Computed values

| crystal | space group | case | theory | result |
|---|---|---|---|---|
| TaWO₄ | Cmmm | (100) face, 14.0-Å-thick slab | PBE | electron work function 4.2 eV |
| ordered Ta₀.₅Nb₀.₅ | P2₁/m | (100) face, 8.4-Å-thick slab | PBEsol | surface energy γ 2.8 J m-2 |
| ThCr2Si2-type BaRu₂As₂ | - | - | r2SCAN | electronic density of states near the Fermi level (within about 0.4 eV) 0.363 states/eV per atom |
| ordered Ge₀.₆Si₀.₄ | Cm | Sb_Ge (site 6 of 6), 1 out of 18 | PET-MAD-S 1.6 (machine-learned potential) | substitution energy 0.8 eV |
| Ga4Al2P5N | C2 | neutral Ga vacancy (next to 4 P), 36-atom cell | PBEsol | computed max. energy gap near EF 0.397 eV; computed energy separation between the highest filled and lowest empty states 0.000 eV |
| LuGaO₃ | R3c | - | r2SCAN | elastic tensor component C33 185.3 GPa; elastic tensor component C44 71.57 GPa; frequency of the highest optical mode at Γ in the computed cell 671.7 cm^-1; isotropic Poisson ratio (VRH) 0.298; vL (polycrystal) 5.485 km/s; S-wave velocity of the polycrystalline material 2.942 km/s |
| ordered Cs₂Sn₀.₅Ge₀.₅I₃.₅Cl₂.₅ | P1 | - | LDA | conduction-band effective mass 0.40 mₑ |
| Na2S | - | (111) film, about 11 Å thick, with Li for the outermost Na | HSE06@PBE | electron affinity 2.2 eV |